Calculated properties

Within r²SCAN, CaMgAg₂ (Fm3̄m) is found to have a ρ(300 K) for 8 nm × 8 nm wire from r2SCAN of 27.0 micro-ohm cm. La₃GaN (R3̄c) was studied in r²SCAN, where its ρ(300 K) for 8 nm × 8 nm wire from r2SCAN equals 90.1 micro-ohm cm. Within r²SCAN, HfZnAl₂ (P3₁21) is found to have a ρ(300 K) for 8 nm × 8 nm wire from r2SCAN of 24.1 micro-ohm cm. ScPdSn (F4̄3m) was studied in r²SCAN, where its ρ(300 K) for 8 nm × 8 nm wire from r2SCAN equals 47.6 micro-ohm cm. Y₂RhH₂ (I4/mmm) was studied in r²SCAN, where its ρ(300 K) for 8 nm × 8 nm wire from r2SCAN equals 18.2 micro-ohm cm. LiAl3 (P4/mmm) was studied in r²SCAN, where its ρ(300 K) for 8 nm × 8 nm wire from r2SCAN equals 9.5 micro-ohm cm. BaSn3 (P63/mmc) was studied in r²SCAN, where its ρ(300 K) for 8 nm × 8 nm wire from r2SCAN equals 20.7 micro-ohm cm. YCd3 (Fm-3m) was studied in r²SCAN, where its ρ(300 K) for 8 nm × 8 nm wire from r2SCAN equals 27.1 micro-ohm cm. Within r²SCAN, MgCu2-type CaAl₂ is found to have a ρ(300 K) for 8 nm × 8 nm wire from r2SCAN of 27.1 micro-ohm cm. Within r²SCAN, LiNi₆Si₄ (P6̄m2) is found to have a ρ(300 K) for 8 nm × 8 nm wire from r2SCAN of 33.1 micro-ohm cm. Within r²SCAN, CaNi₂P₂ (I4/mmm) is found to have a ρ(300 K) for 8 nm × 8 nm wire from r2SCAN of 20.4 micro-ohm cm. Within r²SCAN, LiMgPdPt (F4̄3m) is found to have a ρ(300 K) for 8 nm × 8 nm wire from r2SCAN of 16.8 micro-ohm cm. Within r²SCAN, YbCdPb (P6₃mc) is found to have a ρ(300 K) for 8 nm × 8 nm wire from r2SCAN of 69.2 micro-ohm cm. Within r²SCAN, PaIr₃ (Pm3̄m) is found to have a ρ(300 K) for 8 nm × 8 nm wire from r2SCAN of 18.0 micro-ohm cm. Within r²SCAN, δ-YH2 (Fm-3m) is found to have a ρ(300 K) for 8 nm × 8 nm wire from r2SCAN of 26.8 micro-ohm cm. Within r²SCAN, YbRu2As2 (I4/mmm) is found to have a ρ(300 K) for 8 nm × 8 nm wire from r2SCAN of 26.4 micro-ohm cm. half-Heusler MgPtSb (F4̄3m) was studied in r²SCAN, where its ρ(300 K) for 8 nm × 8 nm wire from r2SCAN equals 23.2 micro-ohm cm. Within r²SCAN, Li₂PdAu₂ (R3̄m) is found to have a ρ(300 K) for 8 nm × 8 nm wire from r2SCAN of 6.5 micro-ohm cm. Th₂Ag (I4/mcm) was studied in r²SCAN, where its ρ(300 K) for 8 nm × 8 nm wire from r2SCAN equals 46.8 micro-ohm cm. Within r²SCAN, LuMgNiIn4 (P4/mmm) is found to have a ρ(300 K) for 8 nm × 8 nm wire from r2SCAN of 23.5 micro-ohm cm. Li2PtAl (F-43m) was studied in r²SCAN, where its ρ(300 K) for 8 nm × 8 nm wire from r2SCAN equals 20.1 micro-ohm cm. Pd₃HgTl₂ (P6/mmm) was studied in r²SCAN, where its ρ(300 K) for 8 nm × 8 nm wire from r2SCAN equals 17.2 micro-ohm cm. SrCu₂Ga₂ (I4/mmm) was studied in r²SCAN, where its ρ(300 K) for 8 nm × 8 nm wire from r2SCAN equals 24.5 micro-ohm cm. Ba₂Au₄H (P6̄m2) was studied in r²SCAN, where its ρ(300 K) for 8 nm × 8 nm wire from r2SCAN equals 45.0 micro-ohm cm. Within r²SCAN, NaCa₂Cu₃Sb₃ (P6̄m2) is found to have a ρ(300 K) for 8 nm × 8 nm wire from r2SCAN of 25.4 micro-ohm cm. K2Cd2SnSb (P4mm) was studied in r²SCAN, where its ρ(300 K) for 8 nm × 8 nm wire from r2SCAN equals 27.6 micro-ohm cm. TiCu2P2 (P-3m1) was studied in r²SCAN, where its ρ(300 K) for 8 nm × 8 nm wire from r2SCAN equals 49.8 micro-ohm cm. Within r²SCAN, LiPtH₂ (R3̄m) is found to have a ρ(300 K) for 8 nm × 8 nm wire from r2SCAN of 8.6 micro-ohm cm. PbNbS₂ (P6₃/mmc) was studied in r²SCAN, where its ρ(300 K) for 8 nm × 8 nm wire from r2SCAN equals 25.0 micro-ohm cm. Within r²SCAN, La₂C₂I (C2/m) is found to have a ρ(300 K) for 8 nm × 8 nm wire from r2SCAN of 35.7 micro-ohm cm. Pd₅InAs (P4/mmm) was studied in r²SCAN, where its ρ(300 K) for 8 nm × 8 nm wire from r2SCAN equals 39.8 micro-ohm cm. ScBeC (P6̄m2) was studied in r²SCAN, where its ρ(300 K) for 8 nm × 8 nm wire from r2SCAN equals 21.1 micro-ohm cm.